Simulation summary

DFT-r2SCAN predicts that PtRhO2 (#166) has an average Bader volume of Pt of 18.4 Å3, an average Bader volume of Rh of 11.2 Å3 and an average Bader volume of O of 8.9 Å3.
DFT-r2SCAN gives La2PdGa8 (#123) an average Bader volume of La of 21.4 Å3, an average Bader volume of Pd of 20.0 Å3 and an average Bader volume of Ga of 20.5 Å3.
DFT-r2SCAN gives RbK3Cr2O8 (#164) an average Bader volume of Rb of 25.9 Å3, an average Bader volume of K of 21.2 Å3, an average Bader volume of Cr of 7.3 Å3 and an average Bader volume of O of 18.8 Å3.
r²SCAN+U gives Tl2PuI2Br4 (#12) an average Bader volume of Tl of 35.1 Å3, an average Bader volume of Pu of 19.8 Å3, an average Bader volume of I of 49.3 Å3 and an average Bader volume of Br of 39.4 Å3.
DFT-r2SCAN gives SrNbIr2Al (#119) an average Bader volume of Sr of 17.3 Å3, an average Bader volume of Nb of 15.6 Å3, an average Bader volume of Ir of 30.0 Å3 and an average Bader volume of Al of 7.3 Å3.
DFT-r2SCAN gives ScRhSn2 (#63) an average Bader volume of Sc of 12.7 Å3, an average Bader volume of Rh of 21.9 Å3 and an average Bader volume of Sn of 23.4 Å3.
DFT-r2SCAN predicts that Yb2Ge2O7 (#227) has an average Bader volume of Yb of 11.8 Å3, an average Bader volume of Ge of 6.1 Å3 and an average Bader volume of O of 11.8 Å3.
r²SCAN+U gives KNiGa2(PO4)3·2H2O (#15) an average Bader volume of K of 22.2 Å3, an average Bader volume of Ni of 9.2 Å3, an average Bader volume of Ga of 7.7 Å3, an average Bader volume of H of 1.9 Å3, an average Bader volume of P of 2.8 Å3 and an average Bader volume of O of 15.7 Å3.
r²SCAN+rVV10 gives C13H11Cl2NO2S (#2) an average Bader volume of C of 10.4 Å3, an average Bader volume of H of 6.1 Å3, an average Bader volume of O of 17.6 Å3, an average Bader volume of N of 13.2 Å3, an average Bader volume of S of 5.8 Å3 and an average Bader volume of Cl of 29.3 Å3.
r²SCAN+U predicts that ZnMnRuO6 (#102) has an average Bader volume of Zn of 8.0 Å3, an average Bader volume of Mn of 6.7 Å3, an average Bader volume of Ru of 9.4 Å3 and an average Bader volume of O of 11.1 Å3.
DFT-r2SCAN gives LaAgZn (#12) an average Bader volume of La of 23.9 Å3, an average Bader volume of Ag of 25.2 Å3 and an average Bader volume of Zn of 20.8 Å3.
DFT-r2SCAN predicts that ZnPt(CN)6 (Fm-3m) has an average Bader volume of Zn of 8.8 Å3, an average Bader volume of Pt of 14.4 Å3, an average Bader volume of C of 11.0 Å3 and an average Bader volume of N of 20.2 Å3.